First-principles data

formula & space group & system & functional & remark & result \\
\hline
CrMn2Pt & Fm-3m & - & r²SCAN & doubtful: the run may have ended in a false, metastable or unconverged electronic or spin state & E$_{f}$ -0.1 eV/atom \\
rhombohedral V$_{2}$MoSi$_{5}$C$_{8}$ & R3m, no. 160 & - & PET-OMAD-S (machine-learned potential) & - & lowest zone-center optical phonon frequency (negative if imaginary) 54.64 cm^-1 \\
rhombohedral CoNi$_{2}$Si$_{4}$ & R-3m, no. 166 & - & SCAN+rVV10 & - & E$_{f}$ -0.4 eV/atom \\
monoclinic SrMg$_{2}$NiF$_{8}$ & P2/m, no. 10 & ferromagnetic alignment & GGA-PBEsol & - & volume 13 Å³ per atom \\